DFT results

Crystal & Space group & Case & Method & Remark & Result \\
\hline
the aqueous reaction H2O + Si(OH)(GeH3)2(SiH3) → Si(OH)2(GeH3)(SiH3) + GeH4 & - & undissociated molecules at 1 mol/L in pure water, no explicit solvent & LC-ωPBE-D3(BJ)/SMD//B3LYP-D4 & checked against only a few measurements & Gibbs energy of reaction at 25 °C -75.6 kJ/mol \\
clean monoclinic ZrO₂(-111) & - & ordered monolayer of the sulfonic acid C10H5F17O3S (R-SO3H → RSO3* + H*, R = 1H,1H,2H,2H-perfluorodecyl, H* on a surface anion), grafting density 3.38 molecules/nm², 3 per simulation cell & rev-vdW-DF2 & this kind of calculation missed its lab check; such tilts were far too large & mean tilt of the tails from the surface normal 35.3 degrees \\
GaAs(110) with one OH on each top Ga and one H on each top As & - & etch step *Ga + *AsH + HF(g) + NH3(g) → *Ga-F + *AsH-H + NH3(g) (HF splitting its H-F bond over Ga and AsH, with NH3 as the proton's relay), 1.35 nm² slab cell & RPBE//r2SCAN+rVV10 & not checked against measurements; other bonds change too; the surface is metastable, as it has a lower form & reaction energy (from the separated reactants to the separated products) 0.96 eV; reaction energy (from the separated reactants to the adsorbed products, before desorption) 0.69 eV \\
reaction Ni(Cp)* → Ni* + (Cp)* on Ni/Si-terminated NiSi(111) precovered with 10.4 O per nm² & - & slab cell with a surface area of 1.16 nm² & optB88-vdW//rev-vdW-DF2 & the same calculation in rev-vdW-DF2 missed its lab check on clean surfaces' barriers; the surface itself rearranges; the layer rearranges into a lower form than its reference; an adsorbed state may be short-lived; the layer has a lower arrangement that the search missed; the saddle has no imaginary mode on a rigid slab; counts from the reactant's rearranged layer; the top may be too high, as its layer is in a higher form than the reactant's; the search may have missed a lower arrangement of the layer; may include a further rebuilding of the surface & activation barrier from the adsorbed reactant 0.00 eV \\
adsorbate-free Ir(111) & - & band of the bend of CH bonded to two C and Co (the 5th highest in wavenumber of 6 such; 2 modes per cell) at the reacting site after the step CoCp(CO)2 → Co(C5H5)(CO)* + CO*, 1.0 nm² per periodic cell & r2SCAN+rVV10 & not checked against measurements; the product may have lower forms & infrared intensity (per cell, field normal to the surface) 2.2 km/mol \\
amorphous ternary oxide containing indium and zinc in a mole ratio of 2 to 1 & - & O atom (bonded to 4 In; 3.15 Å from the defect) at an O vacancy (charge 0; the missing O was bonded to 3 In; nearest metals In at 1.7 Å, In at 2.1 Å, In at 3.4 Å, In at 3.6 Å and In at 3.8 Å) & r²SCAN & such values missed their lab check; a learned potential made the glass; it may ionize in a larger cell & quadrupole coupling C_Q of ¹⁷O 3.26 MHz; field-gradient asymmetry η 0.62 \\
(001)-oriented monoclinic HfO₂ on amorphous SiO₂ & - & Hf atom (bonded to 5 O at 1.97 to 2.20 Å; 2.0 Å from the defect's centre; 1.8 Å into the monoclinic HfO2 from the interface) at an O vacancy (charge -2; 3.5 Å into the monoclinic HfO2 from the interface) in a stack & r2SCAN ΔSCF on HSE06 geometries & atoms' shifts narrowly missed their lab check; one small model of the interface; the frozen core made Hf's shifts 21% too large in test molecules & core-level Hf 4f binding-energy shift (relative to the same atom without the defect) -2.19 eV \\
amorphous ternary oxide containing indium and gallium in a mole ratio of 1 to 1 & - & Ga atom (bonded to 4 O; 2.96 Å from the defect) at interstitial H (charge -1; as H on metal; nearest metals In at 1.8 Å, Ga at 2.9 Å, Ga at 3.0 Å, Ga at 3.2 Å and Ga at 3.3 Å) & HSE06 on r2SCAN geometries & such values missed their lab check; a learned potential made the glass; usually not the lowest form at this charge & quadrupole coupling C_Q of ⁷¹Ga 17.7 MHz \\
amorphous indium gallium zinc oxide with an atomic ratio of In:Ga:Zn = 3:1:1 & - & O atom (bonded to 2 In and 1 Ga; 2.88 Å from the defect) at an O vacancy holding one H (charge +1; as H on metal; the missing O was bonded to 3 In; nearest metals In at 2.0 Å, In at 2.1 Å, In at 2.3 Å, Zn at 2.8 Å and Ga at 3.3 Å) & r²SCAN & not checked against measurements; a learned potential made the glass; includes a lasting rearrangement of the glass; without the cell's charged background, about 0.2 eV higher per unit of positive charge; with the core hole its sign may differ & initial-state O 1s binding-energy shift (relative to its element's mean in the defect-free film) 0.13 eV; initial-state O 1s binding-energy shift (relative to the same atom without the defect) -0.06 eV \\
InGaZnO₄ in the amorphous phase & - & O atom (bonded to 2 In and 1 Ga; 2.80 Å from the defect) at an O vacancy with one H 4.1 Å away (charge -1; as H on metal; the missing O was bonded to 2 Ga and 1 Zn; the metals nearest to the vacant site are In at 2.0 Å, In at 2.1 Å, In at 2.4 Å, Ga at 2.8 Å and Ga at 3.5 Å) & HSE06 on r2SCAN geometries & such values missed their lab check; a learned potential made the glass; it may ionize in a larger cell; metals trap two of the electrons, and in HSE06 such forms are almost never as stable as charge +1 & quadrupole coupling C_Q of ¹⁷O 5.96 MHz \\
a single Sn adatom on Hf(0001) & - & - & PBEsol & - & distance to the nearest Hf atom (at the easiest hop's saddle) 2.88 Å; height above the clean surface's outermost atom (at the easiest hop's saddle) 2.29 Å; magnitude of its Hirshfeld spin moment (at the easiest hop's saddle) 0.00 μB \\
interstitial H near the interface of nitrided SiO2 on Si0.75Ge0.25(110) strained to Si & - & 0.5 Å into the amorphous SiO2 from interface 1, bonded to 1 N at charge +1, bonded to 1 Si at charge -1, Fermi level at the VBM of Si0.75Ge0.25, against H2 molecules & r²SCAN & one site in one model; not checked against measurements & formation energy (charge +1) 0.16 eV; formation energy (charge -1) 1.62 eV \\
amorphous In-Zn oxide (In:Zn = 5:1) & - & In atom (bonded to 5 O; 3.51 Å from the defect) at interstitial H (charge +1; as a hydroxyl; nearest metals Zn at 2.5 Å, In at 2.6 Å, In at 2.6 Å, In at 3.0 Å and Zn at 3.2 Å) & HSE06 on r2SCAN geometries & such values missed their lab check, which had only other elements; a learned potential made the glass & quadrupole coupling C_Q of ¹¹⁵In 122 MHz \\
amorphous ternary oxide containing gallium and zinc in a mole ratio of 1 to 1 & - & O atom (of a hydroxyl; neighbours Zn at 1.89 Å (which has 4 O), Zn at 1.98 Å (4 O); H at 0.970 Å; 0.97 Å from the defect) at interstitial H (charge -1; as a hydroxyl; nearest metals Zn at 2.4 Å, Zn at 2.4 Å, Zn at 2.6 Å, Zn at 2.7 Å and Zn at 3.2 Å) & r²SCAN & not checked against measurements; a learned potential made the glass; metals trap two of the electrons; includes a lasting rearrangement of the glass; without the cell's charged background, about 0.2 eV higher per unit of positive charge; with the core hole its sign may differ & initial-state O 1s binding-energy shift (relative to its element's mean in the defect-free film) 0.22 eV; initial-state O 1s binding-energy shift (relative to the same atom without the defect) 0.63 eV \\
a shorted capacitor of polar (Pca21) ZrO2 (001) between Ti-ended TiN(111) electrodes & - & 10 cation planes thick, rock-salt TiN strained to fit the film, abrupt single-domain model, polarization counted from cubic fluorite & r2SCAN+rVV10 & the same calculation in HSE06 missed its lab check; a band edge is near the Fermi level in r2SCAN+rVV10, so carriers may spill into the film; electrons in the film probably pin an interface's barrier & electron barrier (interface that the polarization points away from) 0.90 eV; electron barrier (interface that the polarization points toward) 0.21 eV; hole barrier (interface that the polarization points away from) 3.53 eV; hole barrier (interface that the polarization points toward) 4.22 eV \\
HfO₂ + 3.12 at.% Be (cation basis), orthorhombic Pbca, antipolar, with 1.56% of O sites empty to balance the dopant charge & - & on a (111) polar-phase template at -2% epitaxial strain, in its own energetically favored orientation, one Hf₃₁BeO₆₃ quasirandom configuration & r2SCAN+rVV10 & - & volume per cation site 32.15 Å³; mean in-plane stress (positive if tensile) -7.7 GPa \\
amorphous indium gallium zinc oxide with an atomic ratio of In:Ga:Zn = 4:2:3 & - & In atom (bonded to 5 O; 3.83 Å from the defect) at interstitial H (charge -1; as a hydroxyl; nearest metals Zn at 2.4 Å, In at 2.7 Å, In at 2.8 Å, In at 2.8 Å and Ga at 3.4 Å) & LAK on r2SCAN geometries & such values missed their lab check, which had only other elements; a learned potential made the glass; it may ionize in a larger cell; metals trap two of the electrons, and in HSE06 such forms are almost never as stable as charge +1; includes a lasting rearrangement of the glass & quadrupole coupling C_Q of ¹¹⁵In 167 MHz \\
CaF2 & Fm-3m & interstitial F, net spin 0 μB at charge +1 and 1 μB at charge 0 & HISS & the spin is unsure; may be a broken-symmetry spin state; one vibration describes it poorly; such values missed their lab check & Huang Rhys factor (charge +1, from the geometry of charge 0) 65; effective phonon energy (charge +1, along the +1/0 configuration coordinate) 26 meV; Huang Rhys factor (charge 0, from the geometry of charge +1) 110; effective phonon energy (charge 0, along the +1/0 configuration coordinate) 25 meV; emission width at 0 K (electron capture at charge +1) 0.56 eV \\
the aqueous oxidation of the Si-Ge bond of Si(GeH3)2(OH)-GeH3 (a cluster model of SiGe) by H2O2 with HCl & - & 3 further explicit waters, etchant at 1 mol/L, its parts already together, multistep oxidation & ωB97M-V/C-PCM//B3LYP-D4 & this method missed its lab check & Gibbs energy of the reactant complex relative to the separated reactants (25 °C) 24.9 kJ/mol; Gibbs energy of the intermediate relative to the separated reactants (adduct, 25 °C) 54.1 kJ/mol; Gibbs energy of the product complex relative to the separated reactants (25 °C) -444.2 kJ/mol \\
gas-phase protolysis Pt(CH3)Cp(OH)2 + H2O → PtCp(OH)3 + CH4 & - & - & ωB97M-V//ωB97X-D3(BJ) & - & Eckart tunneling factor at the highest transition state (100 °C) 3.6; Eckart tunneling factor at the highest transition state (200 °C) 2.1; Eckart tunneling factor at the highest transition state (300 °C) 1.6; Eckart tunneling factor at the highest transition state (400 °C) 1.4 \\
initially bare W(110), after adsorbing 10.6 I per nm² & - & reaction HI(g) → I(surface) + 1/2 H2(g), 0.85 nm² cell & RPBE//r2SCAN+rVV10 & r2SCAN+rVV10 missed its lab check; a rebuilt layer, which a real surface needn't reach & mean reaction energy (from zero up to this coverage) -0.68 eV \\
zinc-blende ZnSe & F-43m & As on Se's site, charge -1, no free-carrier scattering, 1e20 defects/cm³ & HSE06 (partly with r2SCAN force constants) + T-matrix and Boltzmann transport & the same calculation in r2SCAN missed its lab check on dopants that give free carriers; the defect's scattering is probably a little low; the change in the bonds probably reaches beyond the atoms calculated & mean phonon-defect scattering rate from the force-constant change alone (0.5 THz) 0.0015 ns⁻¹; mean phonon-defect scattering rate from the force-constant change alone (1 THz) 0.063 ns⁻¹; mean phonon-defect scattering rate from the force-constant change alone (1.5 THz) 1.5 ns⁻¹; mean phonon-defect scattering rate from the force-constant change alone (2 THz) 16 ns⁻¹; mean phonon-defect scattering rate from the force-constant change alone (3 THz) 16 ns⁻¹ \\
interstitial H atom close to the interface of amorphous HfO₂ with single-layer WSe₂ & - & 0.3 Å from interface 2 on the monolayer WSe₂ side, q = +1: bonded to 1 O, q = -1: bonded to 1 Se & HSE06+D3(BJ) & one site in one model; includes a wider rearrangement of the stack; the defect moves or rebonds away from this site; its depth differs with its charge; this method missed its lab check & effective correlation energy U (charge 0) -2.35 eV \\
Ti₃AlC(001)/m-HfO₂(001)/Ti₃AlC(001) stack & - & added O atom (bonded to 1 Al at 1.86 Å and 2 Hf at 2.02 to 2.20 Å; 1.9 Å into the monoclinic HfO2(001) from the electrode's outer plane) at interstitial O (1.9 Å into the monoclinic HfO2(001) from the electrode's outer plane) in a stack & r²SCAN & one small model of the interface; the stack's own moments are left out & Bader charge of O (ground state) -1.53 e; gain of electrons on the atom with a core hole (in the bands within about 1 eV of the Fermi level) 0.00 \\
corundum (alumina) & - & Na-for-Al substitution & HSE06 & the host's gap may be too narrow & transition level above valence band (0/-1) 1.21 eV \\
monoclinic hafnium oxide & No. 14 & S-for-O substitution paired with a Mg-for-Hf substitution, charge -1, spin 1/2, on the O site with 3 Hf at a mean 2.08 Å, about C1 symmetry, nucleus: S with 1 O at 2.31 Å, 1 Mg at 2.36 Å and 3 Hf at 2.47 to 2.88 Å, part of the defect and with the most spin & r2SCAN on HSE06 geometries & this charge is never the stable one; the isotropic part lacks core polarization & isotropic ³³S hyperfine coupling a 81.2 MHz; axial ³³S hyperfine coupling b (A∥ = a + 2b) 48.6 MHz \\
α-cristobalite SiO₂(101) slab with 4.9 single Si–OH groups per square nanometer of surface & - & reaction O-Ge(OEt)3* + NH3 → O-Ge(NH2)(OEt)2* + EtOH (co-reactant's ligand exchange; following O-H* + Ge(OEt)4 → O-Ge(OEt)3* + EtOH; the grafted Ge is bonded to one O of the surface), A_cell = 1.63 nm² & RPBE//r2SCAN+rVV10 & r2SCAN+rVV10 missed its lab check on barriers; a higher saddle may lie on the way & activation barrier (from the adsorbed state) 1.02 eV; transition-state energy (relative to the separated reactants) 0.61 eV; reverse barrier (from the adsorbed products) 0.61 eV; overall barrier (largest rise from any state to a later one, desorption included) 1.02 eV \\
ZnO & P63mc & N on O's site at the threading mixed (a+c) dislocation, Burgers vector 1/3⟨11-23⟩, line along [0001], glide plane (1-100), lowest core structure found, one defect per 10.4 Å of line & HSE06 on r2SCAN geometries & the same calculation in r2SCAN missed its lab check in Si; the core shifts or is rebuilt, so it depends on the defects' spacing; may not be converged with the cell's size & binding energy to the dislocation (positive if they attract, Fermi level 0.14 eV above the valence band) 3.23 eV; binding energy to the dislocation (positive if they attract, Fermi level 2.45 eV above the valence band) 0.34 eV \\
HCOOH* → CHOH* + O* on Mo(321) precovered with 9.0 CO/nm² & - & slab cell with a surface area of 1.11 nm² & rev-vdW-DF2 & the layer has a lower arrangement that the search missed; the barrier may be too high, as the path starts above the reactants' lowest state; the layer rearranges into a higher form than its reference, and a lower one may exist; the search may have missed a lower arrangement of the layer & O-C distance in the transition state (breaking bond) 1.82 Å; magnitude of the transition state's imaginary frequency (rigid slab) 373 cm-1; net Bader charge on the adsorbate in the transition state -1.07 e; zero-point correction to the forward barrier -0.06 eV \\
bare Ag(111) substrate & - & ordered monolayer of the carboxylic acid C13H23F3O2 (R-COOH → RCOO* + ½ H2, R = 12,12,12-trifluorododecyl), grafting density 3.97 molecules/nm², 2 per simulation cell & BEEF-vdW on rev-vdW-DF2 geometries & this kind of calculation missed its lab check; such changes were mostly too negative & change in work function on coating 1.25 eV \\
HBr adsorbed on bare RuO2(110) & - & coverage 0.85 per nm², reacted: split into Br (on Ru) and H (on O), 1 Br-H bond opened & RPBE & the slab's magnetism is unchecked & shortest bond from adsorbate Br to surface Ru 2.52 Å \\
HZO & No. 7 & O monovacancy paired with a Mg-for-Hf substitution, polar orthorhombic phase, Hf and Zr in alternate (001) planes, charge -1, spin 1/2, on the O site with 2 Hf and 1 Zr at a mean 2.11 Å, about C1 symmetry, nucleus: O with 1 Hf at 2.07 Å and 2 Zr at 2.07 to 2.17 Å, 4.21 Å from the atom with the most spin & r2SCAN on HSE06 geometries & in a test radical the isotropic part was over 25% off the all-electron value & isotropic ¹⁷O hyperfine coupling a -14.7 MHz; axial ¹⁷O hyperfine coupling b (A∥ = a + 2b) -2.12 MHz \\